DFT results

We ran PBE+D3(BJ) on the (110) surface of RbBr (Pm-3m) (16.8 Å film) and found that its conduction band minimum below the vacuum level is 1.30 eV. When a freestanding sheet of In2SeS (Pm, no. 6) (number of layers: 2) is calculated with HSE06, the conduction band minimum below the vacuum level is 4.25 eV. When the (11-20) surface of wurtzite GaP (P63mc) (7.6 Å film) is calculated with PBE, the conduction band minimum below the vacuum level is 3.82 eV. Experimentally, GaP (cubic, F-43m) has an electron affinity of 4 eV. We ran PBE on the (100) surface plane of stishovite (silica) (4.2-Å-thick slab) and found that its conduction band minimum below the vacuum level is 4.28 eV. As measured, SiO2 (amorphous) has an electron affinity of 0.9 eV (298 K). When the (10-10) Sc2GaN3 surface (P-3m1, no. 164) (10.9-Å-thick slab) is calculated with PBEsol, the conduction band minimum below the vacuum level is 3.33 eV. When a (110) thin film of cadmium telluride (t ≈ 9 Å, outermost Te atoms replaced with Se) is calculated with HSE06@PBE, the conduction band minimum below the vacuum level is 4.21 eV. We ran PBE on the (11-20) In2PBi surface (R3m, no. 160) (4.4-Å-thick slab) and found that its conduction band minimum below the vacuum level is 3.34 eV. When the (110) surface of zinc-blende GaAs (F-43m) (8.1 Å film) is calculated with PBEsol, the conduction band minimum below the vacuum level is 3.82 eV. Measurements on it find an electron affinity of 4.07 eV (single crystal, (110) face, photoelectric threshold minus gap). When the (11-20) GaHgScO4 surface (R3m, no. 160) (8.3-Å-thick slab) is calculated with HSE06, the conduction band minimum below the vacuum level is 4.16 eV. We ran HSE06@PBE on the (100) β-AlGaO3 surface (11.7-Å-thick slab) and found that its conduction band minimum below the vacuum level is 3.18 eV. We ran r²SCAN on the (010) TaAlN2O surface (Cc, no. 9) (6.1-Å-thick slab) and found that its conduction band minimum below the vacuum level is 3.46 eV. When a freestanding sheet of GeAsSe is calculated with PBE+D3(BJ), the conduction band minimum below the vacuum level is 3.77 eV. We ran r²SCAN+D3(BJ) on a sheet of tolbachite (CuCl2) (C2/m) (1 layer) and found that its conduction band minimum below the vacuum level is 6.26 eV. When the (101) tetragonal thallium monoselenide surface (I4/mcm, no. 140) (8.1-Å-thick slab) is calculated with PBE, the conduction band minimum below the vacuum level is 4.06 eV. When the (100) lanthanum copper oxyselenide surface (P4/nmm, no. 129) (8.0-Å-thick slab) is calculated with PBEsol, the conduction band minimum below the vacuum level is 2.27 eV. We ran PBE+D3(BJ) on the (11-20) Al3P2As surface (P3m1, no. 156) (3.9-Å-thick slab) and found that its conduction band minimum below the vacuum level is 3.75 eV.